Cs2HgTiF6 (space group Fm-3m) by r2SCAN+rVV10 → net moment 0.00 μB/atom
tantalum monohydride (space group Cccm, #66) by DFT (r2SCAN) → highest zone-centre line's slope with pressure 9.14 cm⁻¹ per GPa, highest zone-centre line's Grüneisen parameter 1.28, highest Raman-active line's slope with pressure 9.14 cm⁻¹ per GPa, least Grüneisen parameter of a zone-centre line above 50 cm⁻¹ 0.44, bulk modulus under hydrostatic pressure 213 GPa
I1 Ir1 Te1 (space group P3m1, #156) by r2SCAN+rVV10 → calculated band gap 0.91 eV
Ag1 Na1 Se1 (space group Pnma, #62) by r2SCAN+rVV10 → hole mass in the heaviest direction 3.76 mₑ, holes' distance to the next band at their edge 0.16 eV, electrons' least distance to the next band, among the states near their edge 1.45 eV, holes' least distance to the next band, among the states near their edge 0.07 eV, mean mass of the heavier carrier 0.53 mₑ
F4 Li11 O9 Ta3 (space group Cm, #8) by r2SCAN+rVV10 → calculated Kane energy of the transition across the least direct gap 0.03 eV
BaTiO3 (space group I-43m) by DFT (r2SCAN) → static permittivity 54.4; vs measured: BaTiO3 (perovskite, P4mm): static permittivity 1700 (ceramic)
In2 Mg1 (space group I4/mmm, #139) by DFT (r2SCAN) → density 5.88 g/cm³, energy above competing phases 35 meV/atom, cohesive energy 2.24 eV/atom, states at Fermi level 0.39 per eV per atom
Bi1 Cs1 O7 Ta2 (space group Pmc21, #26) by hybrid DFT (HSE06) → calculated least direct gap 4.81 eV